Within HSE06, a substitutional Mn impurity in diamond-cubic Ge (in its lowest form at each charge) (remark: a charge isn't stable at this strain) is found to have a transition level above the valence band top at +2% biaxial strain in the (001) plane in the most favourable orientation (0/-1) of -0.073 eV.

Within HSE06, an interstitial Ti atom in diamond cubic Si (Fd-3m, No. 227) (in its lowest form at each charge) (remark: a charge isn't stable at this strain) is found to have a transition level above the valence band top at +2% biaxial strain in the (001) plane in the most favourable orientation (+1/0) of 0.821 eV.

Within HSE06, a vacant As site adjacent to an interstitial H atom in zinc-blende AlAs (in its lowest form at each charge) (remark: it may have changed its form; not checked against measurements) is found to have a transition level above the valence band top at +2% biaxial strain in the (001) plane in the most favourable orientation (0/-1) of 1.781 eV.

Cu on Ga's site in zinc-blende GaAs (F-43m) (in its lowest form at each charge) was studied in HSE06 (remark: a charge isn't stable at this strain), where its transition level above the valence band top at +2% biaxial strain in the (001) plane in the most favourable orientation (0/-1) equals -0.023 eV.

A substitutional B impurity adjacent to an interstitial H atom in cubic diamond (C) (in its lowest form at each charge) was studied in HSE06 (remark: the pair may not be bound; a charge isn't stable at this strain), where its transition level above the valence band top at +2% biaxial strain in the (001) plane in the most favourable orientation (-1/-2) equals 4.725 eV.